Calculated properties

With PBEsol, we obtain for SiGe2N4 (Fd-3m) a D_calc of 5.792 g cm⁻³, an average distance from each atom to its closest neighbor of 1.853 Å, a unit-cell parameter a of 8.073 Å, a mean separation ⟨d⟩ between germanium and its 4 closest neighbors of 1.989 Å and a mean separation ⟨d⟩ between silicon and its 4 closest neighbors of 1.799 Å.
With PBE+D3(BJ), we obtain for ordered In0.5Al0.375Ga0.125S0.5Se0.5 (Pm, No. 6) a D_calc of 4.336 g cm⁻³, an average distance from each atom to its closest neighbor of 2.478 Å, a unit-cell parameter a of 6.581 Å, a unit-cell edge length b of 3.800 Å, a c-axis length of 16.14 Å and a β (conventional cell) of 90.05 °.
Calculations on Al8CoCu4NiPt2 (Fmm2, No. 42) with PBE yield a D_calc of 7.585 g cm⁻³, an average distance from each atom to its closest neighbor of 2.552 Å, a unit-cell parameter a of 6.426 Å, a unit-cell edge length b of 8.171 Å, a c-axis length of 16.31 Å and a mean separation ⟨d⟩ between nickel and its 14 closest neighbors of 2.752 Å.
Calculations on intermetallic CoPd2Ni (Cmmm, No. 65) with PBEsol yield a D_calc of 10.86 g cm⁻³, an average distance from each atom to its closest neighbor of 2.593 Å, a unit-cell parameter a of 5.295 Å, a unit-cell edge length b of 14.43 Å, a c-axis length of 2.646 Å and a mean separation ⟨d⟩ between palladium and its 12 closest neighbors of 2.615 Å.
With PBE, we obtain for intermetallic CrMo (Pm-3m, No. 221) (remark: doubtful) a D_calc of 8.953 g cm⁻³, an average distance from each atom to its closest neighbor of 2.612 Å, a mean separation ⟨d⟩ between chromium and its 8 closest neighbors of 2.612 Å and a mean separation ⟨d⟩ between molybdenum and its 8 closest neighbors of 2.612 Å.
With PBEsol, we obtain for AlInN2 (P4/mmm) a D_calc of 6.574 g cm⁻³, an average distance from each atom to its closest neighbor of 2.205 Å, a mean separation ⟨d⟩ between aluminum and its 6 closest neighbors of 2.205 Å and a mean separation ⟨d⟩ between indium and its 6 closest neighbors of 2.205 Å.
Calculations on SnPbSe2 (P4/mmm) with PBEsol yield a D_calc of 7.350 g cm⁻³, an average distance from each atom to its closest neighbor of 3.011 Å, a mean separation ⟨d⟩ between lead and its 6 closest neighbors of 3.012 Å and a mean separation ⟨d⟩ between tin and its 6 closest neighbors of 3.012 Å.
Calculations on GeHfSiO6 (P2) with PBEsol yield a D_calc of 3.778 g cm⁻³, an average distance from each atom to its closest neighbor of 1.706 Å, a unit-cell parameter a of 5.356 Å, a unit-cell edge length b of 6.134 Å, a c-axis length of 5.649 Å and a β (conventional cell) of 117.3 °.
Calculations on Ni2O4Zn spinel with PBE yield a D_calc of 5.772 g cm⁻³, an average distance from each atom to its closest neighbor of 1.968 Å, a unit-cell parameter a of 8.281 Å and a mean separation ⟨d⟩ between zinc and its 4 closest neighbors of 1.988 Å.
Calculations on ordered GaP0.25Sb0.75 (Cm, No. 8) with PBEsol yield a D_calc of 5.342 g cm⁻³, an average distance from each atom to its closest neighbor of 2.501 Å, a unit-cell parameter a of 13.92 Å, a unit-cell edge length b of 4.203 Å, a c-axis length of 7.285 Å and a β (conventional cell) of 100.0 °.
With PBEsol, we obtain for ClH8I3Li4O4 (Pm, No. 6) a D_calc of 3.095 g cm⁻³, an average distance from each atom to its closest neighbor of 1.505 Å, a unit-cell parameter a of 5.848 Å, a unit-cell edge length b of 8.002 Å, a c-axis length of 5.921 Å and a β (conventional cell) of 92.26 °.
Calculations on NNb2Si (Amm2, No. 38) with r²SCAN yield a D_calc of 6.710 g cm⁻³, an average distance from each atom to its closest neighbor of 2.285 Å, a unit-cell parameter a of 6.968 Å, a unit-cell edge length b of 2.931 Å, a c-axis length of 16.57 Å and a mean separation ⟨d⟩ between silicon and its 6 closest neighbors of 2.638 Å.
Calculations on ordered Al0.5Ga0.5Sb (P-4m2, No. 115) with PBE yield a D_calc of 4.711 g cm⁻³, an average distance from each atom to its closest neighbor of 2.690 Å, a mean separation ⟨d⟩ between gallium and its 4 closest neighbors of 2.691 Å and a mean separation ⟨d⟩ between aluminum and its 4 closest neighbors of 2.690 Å.
Calculations on BaSrHfTiO6 (Pmmm) with PBE yield a D_calc of 6.714 g cm⁻³, an average distance from each atom to its closest neighbor of 2.179 Å, a unit-cell parameter a of 4.094 Å, a unit-cell edge length b of 5.749 Å, a c-axis length of 5.751 Å and a mean separation ⟨d⟩ between titanium and its 5 closest neighbors of 1.994 Å.
With PBEsol, we obtain for strontium titanium molybdenum oxide (Sr3TiMoO8) (R3m, No. 160) a D_calc of 4.627 g cm⁻³, an average distance from each atom to its closest neighbor of 1.928 Å, a unit-cell parameter a of 5.746 Å, a c-axis length of 20.13 Å and a mean separation ⟨d⟩ between strontium and its 4 closest neighbors of 2.515 Å.
Calculations on ordered TaAs0.5P0.5 (Pc, No. 7) with PBEsol yield a D_calc of 11.92 g cm⁻³, an average distance from each atom to its closest neighbor of 2.540 Å, a unit-cell parameter a of 4.776 Å, a unit-cell edge length b of 4.775 Å, a c-axis length of 6.193 Å and a β (conventional cell) of 112.6 °.